DFT results

clean GaAs(001)-c(4×4)β, reaction AsH2C(CH3)3(g) → AsHC(CH3)3* + H* (dissociative adsorption) at the two atoms of one dimer (bare As and bare As), the dimer is the middle one of its block, 1.28 nm² cell by rev-vdW-DF2//r²SCAN+rVV10 (remark: r2SCAN+rVV10 missed its lab check on barriers; other bonds change too) -> activation energy of the reverse reaction 0.66 eV
fluorinated anatase TiO₂(101) carrying 5.2 on-top (terminal) and 5.2 bridging F per square nanometre, etch step *TiF2 + HF(g) → *TiF2-F + H (on 1 O) (HF splitting its H-F bond), 1.16 nm² surface cell by r²SCAN+rVV10 (remark: charges from the smooth valence density) -> Bader charge QB (reacting O, TS) -1.23 e, Bader charge QB (reacting Ti, TS) 2.40 e, Bader charge QB (reacting F, TS) -0.70 e, Bader charge QB (reacting H, TS) 0.69 e
bare Si(001)-2×1, band of the Ge-H stretch of GeH2 bonded to C and Si (the higher in wavenumber of 2 such; one mode per cell) at the reacting site after the step GeH3CH3(g) → GeH2CH3* + H* (at the two atoms of one dimer (bare Si and bare Si)), cell area 2.4 nm² by r²SCAN+rVV10 (remark: the product may have lower forms) -> mean internuclear distance r of the bonds taking part in the stretch 1.531 angstrom, Cartesian interatomic force constant along the bond 15.5 eV/Å²
wurtzite GaN in P63mc, F on N's site next to F on N's site, charge +1, spin 1/2, about C1 symmetry, nucleus: Ga with 3 N at 1.95 to 1.99 Å, with the most spin by hybrid DFT (HSE06) (remark: this charge is never the stable one; the isotropic part lacks core polarization) -> A_iso(⁶⁹Ga) 1094 MHz, ⁶⁹Ga anisotropic hyperfine parameter b (A∥ = a + 2b) 49.5 MHz
second transition state in the aqueous cleavage of the Si-C bond of Si(OH)3-CH3 (a cluster model of a low-k organosilicate) by F⁻, 1 further explicit water, etchant at 1 mol/L, associative path; at this point: Si-C breaks and 2 H transfers by B3LYP-D4/C-PCM -> distance between the central Si and the leaving C 2.771 angstrom, abs(ν_imag) 277 cm^-1
an O vacancy with added N near the interface of amorphous ZrO2 on amorphous SiO2, 0.3 Å into the amorphous ZrO2 from interface 1 by hybrid DFT (HSE06) (remark: one site in one model; the defect moves or rebonds away from this site; includes a wider rearrangement of the stack; this method missed its lab check) -> +3/+1 trap level above the valence band edge of amorphous ZrO₂ 1.45 eV
substitutional S at a top-layer Al site of the Al-terminated NiAl(100) surface by RPBE on rescaled rev-vdW-DF2 geometries (remark: the same calculation in rev-vdW-DF2 missed its lab check on pure metals; metastable, as the impurity lies over 1 eV lower away from the site) -> energy change on moving the impurity to this site from an equivalent site 5.7 Å below the surface -2.40 eV
clean (110)-oriented GaSb surface, reaction As(CH3)3(g) → As(CH3)2* + CH3* (dissociative adsorption; As(CH3)2 goes to the Sb atom and CH3 to the Ga atom) at two bonded surface atoms (bare Ga and bare Sb), 1.58 nm² surface cell by rev-vdW-DF2//r²SCAN+rVV10 (remark: not checked against measurements; one fragment hasn't reached its own site; other bonds change too) -> product energy referenced to the separated reactants 1.16 eV
encounter complex in the gas-phase protolytic reaction of Si(CH₃)₂(OH)₂ with H₂O yielding Si(CH₃)(OH)₃ and CH₄, singlet state by ωB97X-D3(BJ) -> entropy with respect to the infinitely separated reactants (298 K, 1 bar) -126.5 J/(mol K), Hirshfeld partial charge summed over the first reactant's atoms -0.01 e
transition state in the aqueous oxidation of the Ge-H bond of GeH3-H by H2O2 with HF, 3 further explicit waters, etchant at 1 mol/L, its parts already together, one-step oxidation; at this point: Ge-O forms, H-O forms, Ge-H breaks and O-O breaks by B3LYP-D4/C-PCM -> distance between the central Ge and the leaving H 1.645 angstrom, abs(ν_imag) 973 cm^-1, d(Ge–O) of the forming bond 2.955 angstrom, angle θ between the incipient bond and the bond to the leaving group (LG) 10 deg
La₂O₃(0001) (hexagonal, hydroxylated, 10.0 OH/nm²), C atom (in C4H13N2OTi; bonded to 3 H and N; one of 4 alike) of the adsorbed product of the step O-Ti(NMe2)3* + H2O → O-Ti(NMe2)2(OH)* + HNMe2 (earlier: Ti(NMe2)4 binds at O-H and loses NMe2 as HNMe2), adsorbed at an areal density of 0.83/nm² by r²SCAN on r²SCAN+rVV10 geometries (remark: one of several forms of this termination; the surface is metastable, as it has a lower form; the product may have lower forms; a little less sure, as it converged slowly) -> final-state partial charge on C from Bader analysis, including the charge of the core hole -0.73 e, gain in QTAIM electron population of the adsorbate due to the core hole (exaggerates the charge transfer) 0.17
amorphous In-Ga-Zn oxide (In:Ga:Zn = 1:2:1), O atom (bonded to 1 In and 2 Ga at 1.82 to 2.21 Å), defect-free, quenched sample 6 by LAK on r²SCAN geometries (remark: such values missed their lab check; a learned potential made the glass) -> electric quadrupole coupling constant C_Q of the O-17 nucleus 4.98 MHz
InGaZnO4 (R3m) with Ta on 11.1% of the Ga sites (1.4×10²¹ cm⁻³), crystal with Ga and Zn in separate layers, periodic array of neutral dopants, at the undoped r2SCAN lattice, site symmetry m, no spin-orbit coupling by LAK on r²SCAN geometries (remark: the same calculation in HSE06 missed its lab check; another form is close in energy, and other methods may prefer it) -> ΔEBM (pristine host, rigid-band model, equal electron density) 1.854 eV, optical effective mass m*_opt from rigidly filling the undoped host's conduction band with as many electrons 0.627 mₑ, unscreened plasma energy Ep for an equal density of conduction electrons in the frozen band structure of the undoped crystal 2.45 eV
amorphous gallium-zinc oxide (1:2 Ga:Zn), O atom (bonded to 1 Ga and 3 Zn; 3.04 Å from the defect) at interstitial H (charge +1; as a hydroxyl; nearest metals Ga at 2.4 Å, Zn at 2.5 Å, Zn at 2.6 Å, Zn at 2.8 Å and Ga at 2.9 Å) by LAK on r²SCAN geometries (remark: such values missed their lab check; a learned potential made the glass; includes a lasting rearrangement of the glass; the sign means little, as η is near 1) -> electric quadrupole coupling constant C_Q of the O-17 nucleus -2.20 MHz
Ru(0001) (clean), band of the in-plane vibration of H bonded to three Ru (2 modes per cell) at the reacting site after the step Pt(MeCp)Me3 → C9H15Pt* + H* (Pt(MeCp)Me3 dissociates at a C-H bond of the ring's methyl), cell area 1.0 nm² by r²SCAN+rVV10 (remark: such values missed their lab check in r2SCAN+rVV10; the product may have lower forms) -> ω_harm (lowest mode of the band) 706 cm^-1, harmonic frequency ω of the band's highest-frequency mode 735 cm^-1
dissociation of adsorbed CH₃CH₂CH₂C into adsorbed CH₃CH₂CHC and H on Ir(100) by harmonic transition-state theory on r²SCAN+rVV10//rev-vdW-DF2 (remark: the same calculation in rev-vdW-DF2 missed its lab check on barriers) -> log10 kf(200 °C) in s⁻¹ 7.6, log10 kf(300 °C) in s⁻¹ 8.6, log10 kf(400 °C) in s⁻¹ 9.3, log10 of the reverse rate coefficient in s⁻¹ per surface site at 300 °C, for unit coverages of the reacting species 5.9
orthorhombic Ta₃N₅, Mn atom occupying a Ta lattice site, occupying 8f with 6 N neighbours at an average 2.09 Å by DD-RSH-CAM (remark: a charge may not be stable; a further charge may be stable; this method missed its lab check) -> most positive stable charge 2 e
bare (1-102) surface of α-Al₂O₃, etch step (*Cl)2(*O)2AlCl → the surface without it + AlCl3(g) (AlCl3 leaving; once the site has reacted with 3 HCl), 1.22 nm² surface cell by r²SCAN+rVV10 -> pre-reaction highest occupied energy level of the slab with respect to vacuum -7.32 eV, E_LUMO (slab, before reaction, vs. vacuum) -2.49 eV
solid Ti2(C7H17N2O)4O2 (C7H17N2O has SMILES CN(C)CC([O-])CN(C)C), molecular crystal, C2/c, Z = 2 (primitive cell), ordered model of the disordered structure by rev-vdW-DF2 -> average Ti–O bond length 1.879 angstrom, average Ti–N bond length 2.450 angstrom, mean bridged Ti···Ti interatomic distance 2.790 angstrom, shortest H···H contact between neighboring molecules 2.17 angstrom, minimum intermolecular C–H distance 2.81 angstrom, minimum intermolecular N–C distance 3.29 angstrom
Cl on O's site in a stack of monoclinic HfO2(010) between Mo(110) electrodes, 9.9 Å from the electrode's outer plane at interface 1, in the monoclinic HfO2, at a site bonded to 3 Hf, 9.4×10¹³ per cm² by hybrid DFT (HSE06) (remark: one site in one model; not checked against measurements) -> formation energy at the metal gate Fermi level, chemical potentials from Cl₂ and O₂ molecules 5.21 eV
α-quartz SiO₂(10-10) (7.6 vicinal silanols nm⁻²), reaction O-H* + AlMe3 → O-AlMe2* + CH4 (first ligand exchange), 1.31 nm² surface cell by transition-state theory on RPBE//r²SCAN+rVV10 (remark: r2SCAN+rVV10 missed its lab check on barriers) -> common logarithm of the barrier-crossing frequency per free site, in s⁻¹, from the gas at 1 Torr and 200 °C -4.4, common logarithm of the barrier-crossing frequency per free site, in s⁻¹, from the gas at 1 Torr and 300 °C -3.8, common logarithm of the barrier-crossing frequency per free site, in s⁻¹, from the gas at 1 Torr and 400 °C -3.3
zinc-blende GaP in F-43m, interstitial C, in the lowest form on its migration path by hybrid DFT (HSE06) (remark: not checked against measurements) -> P_min (q = +2, EF at VBM), lowest principal value of the elastic dipole tensor Pij (P > 0 for expansion) -1.2 eV, elastic dipole P_mid (intermediate eigenvalue, positive for outward expansion of the crystal), charge +2, EF = VBM 8.4 eV, largest principal value of the elastic dipole tensor in charge state +2 with the Fermi level at the VBM (positive for lattice expansion) 18.3 eV
hydroxylated wurtzite ZnO(0001) (5.6 bridging OH/nm²), surface Zn atom (bonded to 4 O; 1.3 Å below the adsorbate-free surface's top heavy atom; one of 2 alike) beside intact adsorbed BF3, adsorbed at an areal density of 0.92/nm² by HSE06 ΔSCF on r²SCAN+rVV10 geometries (remark: its lab check passed, but had no case like this; the slab has an unscreened polarization field; the slab's own field lowers the top's lines by roughly 0.2 eV against the substrate's; a bond of the surface opens) -> Zn 2p3/2 core-level shift with respect to the substrate line 0.45 eV
polar Pca2₁ phase of Hf₀.₅Zr₀.₅O₂ with 6.25 cat.% Ca and compensating vacancies on 3.12% of O sites, (001) film, equibiaxial strain 0%, one SQS realization (Hf₁₅Zr₁₅Ca₂O₆₂), lowest unconstrained path found for polarization switching in 32 f.u. by r²SCAN+rVV10 (remark: not checked against measurements; the path passes a structure below both polar states) -> polarization switching barrier 31.2 meV per formula unit